Formula, Space group, Case, Functional, Formation energy [eV]
monoclinic Pd3NiSi4, Pm, "neutral Ni antisite on the Pd site (Ni_Pd) (site 3 of 3), 32-atom cell, chemical potentials of the pure elements", PBEsol, 0.19